DFT results

Compound & Symmetry & System & Method & Average volume per atom [Å3/atom] \\
\hline
ordered Cd0.6Hg0.4S & R3m & uniaxially strained by -1% along [0001] & CAM-B3LYP & 25.7 \\
Zn4Mg2S5Se & Pmm2 & - & HSE & 17.2 \\
YGaGe2 & P4/mmm & - & r²SCAN+rVV10 & 19.5 \\
Ga4HgP4S & R3m & - & GGA-PBEsol & 20.9 \\
Pd2ScY & Fm-3m & - & vdW-DF3-opt2 & 19.4 \\
In4AlSb3As2 & Imm2 & - & SevenNet-0 (machine-learned potential) & 32.5 \\
SrMgAg & P4/nmm & - & r²SCAN+SOC & 28.6 \\
Sn4S6TeSe & P1 & - & HSE06+D3(BJ) & 23.8 \\